Compound & Symmetry & Theory & Result \\
\hline
Y3ZrIr8 & R3m & r²SCAN & imaginary part of the interband dielectric function at 3 eV 14; imaginary part of the interband dielectric function at 5 eV 7.6 \\
CaMg$_2$In & #216 & r²SCAN & position of the reflectivity dip 610 nm; dip reflectance 66 % \\
vanadium(IV) telluride & #12 & r2SCAN+rVV10 & D(E$_F$) with spin-orbit interaction 0.47 per eV per atom \\
cadmium hexacyanoosmate(II) & #162 & r²SCAN & calculated bandgap energy 2.96 eV \\
Sr2Sb2S5 & P21/c & r2SCAN+rVV10 & electron band mass 0.54 mₑ \\
Bi$_2$NiSnO$_6$ & #14 & r2SCAN+U & hole effective mass at 25° from the a* axis 1.7 mₑ; m*$_h$,b 3.5 mₑ; m*$_h$ (5° off [10$\bar{1}$]) 4.2 mₑ \\
Nb$_2$Fe$_3$Ir & #194 & r²SCAN & E$_{form}$ -0.21 eV/atom \\
Sc2IrGa3 & P63/mmc & r²SCAN & D(E$_F$) with spin-orbit interaction 0.19 per eV per atom \\